Simulation summary

r²SCAN predicts that a Ga atom (bonded to 4 O; 2.91 Å from the defect) at an O vacancy (charge +2; the missing O was bonded to 3 Ga; nearest metals Ga at 1.8 Å, Ga at 2.4 Å, Ga at 2.6 Å, Ga at 2.9 Å and Ga at 3.3 Å) in amorphous ternary oxide containing gallium and zinc in a mole ratio of 5 to 1 (remark: not checked against measurements; a learned potential made the glass; includes a lasting rearrangement of the glass; without the cell's charged background, about 0.2 eV higher per unit of positive charge; with the core hole its sign may differ) has a Ga 1s binding energy shift without final-state effects, relative to the Ga average in the defect-free film of 0.26 eV and a Ga 1s binding energy shift in the initial-state approximation, relative to the same atom without the defect of 0.22 eV.
r²SCAN gives a Ga atom (bonded to 6 O; 2.79 Å from the defect) at interstitial H (charge +1; as a hydroxyl; nearest metals Ga at 2.5 Å, Zn at 2.6 Å, Zn at 2.7 Å, Ga at 2.8 Å and Zn at 3.0 Å) in amorphous ternary oxide containing gallium and zinc in a mole ratio of 1 to 2 (remark: not checked against measurements; a learned potential made the glass; includes a lasting rearrangement of the glass; without the cell's charged background, about 0.2 eV higher per unit of positive charge; with the core hole its sign may differ) a Ga 1s binding energy shift without final-state effects, relative to the Ga average in the defect-free film of 0.14 eV and a Ga 1s binding energy shift in the initial-state approximation, relative to the same atom without the defect of 0.19 eV.
r²SCAN predicts that a Ga atom (bonded to 5 O; 3.79 Å from the defect) at interstitial H (charge +1; as a hydroxyl; nearest metals Ga at 2.5 Å, Ga at 2.6 Å, Ga at 2.6 Å, Ga at 3.1 Å and Ga at 3.2 Å) in amorphous phase of In-Ga-Zn-O with 1:4:1 cation stoichiometry (remark: not checked against measurements; a learned potential made the glass; without the cell's charged background, about 0.2 eV higher per unit of positive charge; with the core hole its sign may differ) has a Ga 1s binding energy shift without final-state effects, relative to the Ga average in the defect-free film of -0.01 eV and a Ga 1s binding energy shift in the initial-state approximation, relative to the same atom without the defect of 0.06 eV.
r²SCAN gives a Ga atom (bonded to 4 O; 3.77 Å from the defect) at an O vacancy (charge +2; the missing O was bonded to 3 Ga; nearest metals Ga at 1.9 Å, Ga at 1.9 Å, Ga at 2.1 Å, Ga at 3.2 Å and Zn at 3.5 Å) in amorphous ternary oxide containing gallium and zinc in a mole ratio of 2 to 1 (remark: not checked against measurements; a learned potential made the glass; includes a lasting rearrangement of the glass; without the cell's charged background, about 0.2 eV higher per unit of positive charge; with the core hole its sign may differ) a Ga 1s binding energy shift without final-state effects, relative to the Ga average in the defect-free film of 0.52 eV and a Ga 1s binding energy shift in the initial-state approximation, relative to the same atom without the defect of 0.19 eV.